DFT results

PBEsol predicts that a (11-20)-oriented surface of GeSi4C (space group P3m1, No. 156) (film thickness 3.6 Å) has an E_surf of 0.74 J/m2.

r2SCAN predicts that a neutral C interstitial (C_{i}) in ordered Ge0.5Si2Sn0.5C2 (space group Cm, No. 8) (cell size N_atoms = 30) has a maximum host-atom displacement of 0.428 Å.

PBEsol predicts that a thin (001)-oriented layer of titanium disilicide (approximately 7 Å thick) has a lattice constant a of 3.518 Å, a length of lattice vector b of 13.35 Å, a mean distance to the closest neighbouring atom of 2.454 Å and a thickness between the outermost atoms of 5.534 Å.

r2SCAN gives a neutral Si vacancy (V_{Si}) (site 2 of 3) in ordered Ge1.5Si1.5N4 (space group Pm, No. 6) (cell size N_atoms = 28) a cell spin magnetic moment of 4 Bohr magnetons and a max. atomic spin moment ms of 0.689 Bohr magnetons.